Computed values

bare (0001) face of ruthenium, reaction Ru(tmm)(CO)3 → C7H5O3Ru* + H* (by C-H scission; Ru(tmm)(CO)3 = tricarbonyl(trimethylenemethane)ruthenium) at a full inhibitor layer of methanesulfonic acid (bound by MeSO3H → CH3SO3* + ½ H2; 5.7 per nm²), 1.57 nm² supercell, gas pressure 10 Pa | transition-state theory on rev-vdW-DF2//r2SCAN+rVV10 (remark: not checked against measurements; a higher saddle may lie on the way; an inhibitor lifts off the surface, over an unknown barrier; assumes that the H is carried off; includes a rearrangement of the surface; the inhibitors move aside, over an unknown barrier; with estimated vibrations) | log10 of the net rate per site in s⁻¹, ignoring competing reactions (150 °C) -28.4 | log10 of the net rate per site in s⁻¹, ignoring competing reactions (250 °C) -23.2 | log10 of the net rate per site in s⁻¹, ignoring competing reactions (350 °C) -19.6